DFT results

Y2SnSe4 (C2/m), at 300 K by r2SCAN+rVV10 -> frequency below which heat is carried (50%) 35 cm-1, frequency below which heat is carried (90%) 127 cm-1
Ca2Zn2P3 (C2/m, #12) by DFT-r2SCAN -> mean phonon frequency (Ca) 176 cm-1, mean phonon frequency (Zn) 138 cm-1, mean phonon frequency (P) 254 cm-1
Sr4CoNbO8 (Cmmm, #65), for T = 600 K by r2SCAN+U -> lattice thermal conductivity within one 100 nm grain (a) 2.9 W/(m K), lattice thermal conductivity within one 100 nm grain (b) 2.3 W/(m K), lattice thermal conductivity within one 100 nm grain (c) 2.9 W/(m K)
Cu2InAlSe3S (P1, #1) by HSE06 + SOC -> undoped conductivity over relaxation time (best conducting, 900 K) 0.00043 ×10¹⁸ per Ω m s, undoped conductivity over relaxation time (second, 900 K) 0.00041 ×10¹⁸ per Ω m s, undoped conductivity over relaxation time (third, 900 K) 0.00037 ×10¹⁸ per Ω m s